Computed values

formula; symmetry; functional; result
Sc3Pt2Zn3; P-62m; r²SCAN; "plasma frequency ωp 3.68 eV; rms Fermi velocity ⟨v_F²⟩^(1/2) 3.94 ×10⁵ m/s; resistivity–mean free path product (ρλ) 16.1 ×10⁻¹⁶ Ω m²; ωp,min 3.09 eV; maximum Drude plasma frequency 4.63 eV; ρλ product along the best axis 11.4 ×10⁻¹⁶ Ω m²"
BaCuF6; R-3m; r²SCAN; "plasma frequency ωp 1.33 eV; rms Fermi velocity ⟨v_F²⟩^(1/2) 1.28 ×10⁵ m/s; resistivity–mean free path product (ρλ) 37.7 ×10⁻¹⁶ Ω m²; ωp,min 1.17 eV; maximum Drude plasma frequency 1.60 eV; ρλ product along the best axis 25.9 ×10⁻¹⁶ Ω m²"
orthorhombic LaCu₂SnN; Cmcm; r²SCAN; "plasma frequency ωp 4.21 eV; rms Fermi velocity ⟨v_F²⟩^(1/2) 6.81 ×10⁵ m/s; resistivity–mean free path product (ρλ) 20.4 ×10⁻¹⁶ Ω m²; ωp,min 2.39 eV; maximum Drude plasma frequency 5.06 eV; ρλ product along the best axis 14.9 ×10⁻¹⁶ Ω m²"
orthorhombic ZrFe₆Al₆; Immm; r²SCAN; "plasma frequency ωp 3.01 eV; rms Fermi velocity ⟨v_F²⟩^(1/2) 3.28 ×10⁵ m/s; resistivity–mean free path product (ρλ) 19.9 ×10⁻¹⁶ Ω m²; ωp,min 2.27 eV; maximum Drude plasma frequency 4.04 eV; ρλ product along the best axis 11.9 ×10⁻¹⁶ Ω m²"
tetragonal HfTaCu₂Si₄; P4mm; r²SCAN; "plasma frequency ωp 3.26 eV; rms Fermi velocity ⟨v_F²⟩^(1/2) 6.09 ×10⁵ m/s; resistivity–mean free path product (ρλ) 29.5 ×10⁻¹⁶ Ω m²; ωp,min 1.59 eV; maximum Drude plasma frequency 3.83 eV; ρλ product along the best axis 21.7 ×10⁻¹⁶ Ω m²"
monoclinic Pd₂Au₅In₄; P2/m; r²SCAN; "plasma frequency ωp 5.49 eV; rms Fermi velocity ⟨v_F²⟩^(1/2) 9.69 ×10⁵ m/s; resistivity–mean free path product (ρλ) 16.5 ×10⁻¹⁶ Ω m²; ωp,min 5.06 eV; maximum Drude plasma frequency 5.91 eV; ρλ product along the best axis 13.6 ×10⁻¹⁶ Ω m²"
orthorhombic Ba₄AlSn₃; Pmm2; r²SCAN; "plasma frequency ωp 1.68 eV; rms Fermi velocity ⟨v_F²⟩^(1/2) 3.26 ×10⁵ m/s; resistivity–mean free path product (ρλ) 69.6 ×10⁻¹⁶ Ω m²; ωp,min 0.38 eV; maximum Drude plasma frequency 2.12 eV; ρλ product along the best axis 44.9 ×10⁻¹⁶ Ω m²"
monoclinic Mg₃Ag₂Zn₄; C2/m; r²SCAN; "plasma frequency ωp 6.09 eV; rms Fermi velocity ⟨v_F²⟩^(1/2) 10.4 ×10⁵ m/s; resistivity–mean free path product (ρλ) 14.8 ×10⁻¹⁶ Ω m²; ωp,min 4.42 eV; maximum Drude plasma frequency 6.99 eV; ρλ product along the best axis 11.7 ×10⁻¹⁶ Ω m²"
orthorhombic TiIrGe; Pnma; r²SCAN; "plasma frequency ωp 2.62 eV; rms Fermi velocity ⟨v_F²⟩^(1/2) 2.26 ×10⁵ m/s; resistivity–mean free path product (ρλ) 17.1 ×10⁻¹⁶ Ω m²; ωp,min 2.26 eV; maximum Drude plasma frequency 3.12 eV; ρλ product along the best axis 12.8 ×10⁻¹⁶ Ω m²"
rhombohedral Pt₃AuB; R-3m; r²SCAN; "plasma frequency ωp 5.98 eV; rms Fermi velocity ⟨v_F²⟩^(1/2) 8.01 ×10⁵ m/s; resistivity–mean free path product (ρλ) 11.7 ×10⁻¹⁶ Ω m²; ωp,min 4.86 eV; maximum Drude plasma frequency 6.47 eV; ρλ product along the best axis 10.1 ×10⁻¹⁶ Ω m²"
Zr6AgAu; Pm-3; r²SCAN; "plasma frequency ωp 3.68 eV; rms Fermi velocity ⟨v_F²⟩^(1/2) 3.07 ×10⁵ m/s; resistivity–mean free path product (ρλ) 12.6 ×10⁻¹⁶ Ω m²"
orthorhombic VFeB; Pmma; r²SCAN; "plasma frequency ωp 2.21 eV; rms Fermi velocity ⟨v_F²⟩^(1/2) 1.74 ×10⁵ m/s; resistivity–mean free path product (ρλ) 20.0 ×10⁻¹⁶ Ω m²; ωp,min 1.33 eV; maximum Drude plasma frequency 3.10 eV; ρλ product along the best axis 10.9 ×10⁻¹⁶ Ω m²"